First-principles data

Calculations on LaNbSi (P4/nmm) (spin-unpolarized) with r2SCAN yield a modulus of rigidity of 21.5 GPa and a modulus of elasticity of 58.2 GPa.

Calculations on Hg2CdZnS4 (I-42m) with HSE06 yield a calculated smallest valence-to-conduction band separation at the same k-point of 1.40 eV.

With HSE06, we obtain for GaPSe2S2 (P2_1/c) a calculated band-gap energy of 2.94 eV.

Calculations on FePSe (P21/c) with HSE06 yield a calculated smallest valence-to-conduction band separation at the same k-point of 2.16 eV.

With r2SCAN, we obtain for the (100) surface of rock-salt HfN (Fm-3m) a surface energy of 1.67 J m-2.

With r²SCAN+rVV10, we obtain for chalcopyrite AgInTe2 a modulus of rigidity of 14 GPa and a modulus of elasticity of 37 GPa.

With r2SCAN, we obtain for CuZnCr4Se8 (F-43m) a net magnetization of 0.80 μB per atom.

With r2SCAN, we obtain for Mn3CoP4 (Pm) a maximum atomic magnetic moment μ_max of 2.36 μB, a μ_0M_s of 0.00 T, an absolute value of the spin polarization at E_F of 0.00 % and a FM stabilisation energy against the most favourable competing order of -29 meV per magnetic atom.